Simulation summary

Compound  Symmetry  System  Theory  True stress at 1% tensile strain [GPa]  True stress at 2.5% tensile strain [GPa]  True stress at 5% tensile strain [GPa]  True stress at 7.5% tensile strain [GPa]  True stress at 10% tensile strain [GPa]  True stress at 12.5% tensile strain [GPa]
gallium monoarsenide  F-43m, #216  under uniaxial tension along [100], all other stress components relaxed  RPBE  0.73  1.84  3.73  5.65  7.51  9.27